Pb substituting for V (7-fold site) in V5Se4 (I4/m) (1 in 15) was studied in HSE06 hybrid DFT, where its D(E) averaged from about 0.4 eV below to about 0.4 eV above E_F equals 0.382 states/eV per atom.

Within DFT (PBEsol), cubic ScIrCoIn (F-43m) is found to have a D(E) averaged from about 0.4 eV below to about 0.4 eV above E_F of 0.448 states/eV per atom.

Within vdW-DF-C09, Au substituting for Ag (14-fold site) in Ag4Zn3 (P6/mmm) (25% Au) (remark: doubtful: the cells may differ in a second way, such as a distortion that only some of them made, so their differences needn't come from the stated change) is found to have a D(E) averaged from about 0.4 eV below to about 0.4 eV above E_F of 0.301 states/eV per atom.

Within vdW-DF, orthorhombic AlInCu (Ima2) is found to have a D(E) averaged from about 0.4 eV below to about 0.4 eV above E_F of 0.377 states/eV per atom and an enthalpy of mixing ΔH_mix from the I4/mcm end members Al2Cu and In2Cu of 78.42 meV per atom.

Within HSEsol, triclinic Ti9MnGe7 (P1) (intermediate pair configuration) is found to have a D(E) averaged from about 0.4 eV below to about 0.4 eV above E_F of 0.447 states/eV per atom, a spin polarisation of the electronic states near the Fermi level of 2.04 %, a net spin magnetization integrated over the cell of 4.706 μ_B and a maximum site-projected spin moment of 3.940 μ_B.

As substituting for Al (site 1 of 2) in D022 NbAl3 (I4/mmm) (1 in 27) was studied in HSE06 hybrid DFT, where its D(E) averaged from about 0.4 eV below to about 0.4 eV above E_F equals 0.170 states/eV per atom.

Within DFT (PBEsol), Sc2HfFe9 (R-3m) is found to have a D(E) averaged from about 0.4 eV below to about 0.4 eV above E_F of 0.999 states/eV per atom, a spin polarisation of the electronic states near the Fermi level of -4.52 % and a maximum site-projected spin moment of 1.693 μ_B.

Within DFT (PBEsol), a neutral Co_Pd center in hexagonal Co2Pd (P-62m) (cell size N_atoms = 36) is found to have a D(E) averaged from about 0.4 eV below to about 0.4 eV above E_F of 0.937 states/eV per atom, a spin polarisation of the electronic states near the Fermi level of -68.98 %, a net spin magnetization integrated over the cell of 48.07 μ_B and a maximum site-projected spin moment of 1.851 μ_B.